Simulation summary

trigonal In₃BN₃P (space group P3m1), +2% equibiaxial strain in (112̄0) by MACE-MPA-0 (machine-learned potential) → softest optical mode frequency at q = 0 (negative if unstable) 49.07 cm^-1